DFT results

[transition-state theory on ωB97M-V//r2SCAN+rVV10 (no better than guessing on published processes)] native molybdenum oxide, modeled as amorphous MoO3 with 4.1 OH groups per nm², compared with amorphous SiO2 with 4.1 OH groups per nm², initial uptake of MoO2Br2 with no inhibitor, 10 Pa precursor partial pressure (remark: r2SCAN+rVV10 missed its lab check on sticking probabilities; first steps on ideal surfaces, not a film's selectivity; one patch of a glass that a learned potential made; the limits are for a further step that takes 1 s or no time; the slab has a lower form; this approach missed its lab check on selectivity; uptake on oxidised Mo is rough): lower limit of the base-10 logarithm of the rate of uptake on oxidised Mo relative to that on SiO2 at 250 °C = -3.7, lower limit of the base-10 logarithm of the rate of uptake on oxidised Mo relative to that on SiO2 at 400 °C = -2.8, lower limit of the base-10 logarithm of the rate of uptake on oxidised Mo relative to that on SiO2 at 550 °C = -2.2, upper limit of log10 of the uptake rate on oxidised Mo over that on SiO2 at 250 °C = 0.9, upper limit of log10 of the uptake rate on oxidised Mo over that on SiO2 at 400 °C = 0.8, upper limit of log10 of the uptake rate on oxidised Mo over that on SiO2 at 550 °C = 0.7